Simulation summary

MACE-MPA-0 (machine-learned potential) gives an isolated sheet of ordered TiMoTe0.5Se3.5 a mixing energy relative to isostructural TiMoSe4 and TiMoTe4 sheets of 5.561 meV atom⁻¹.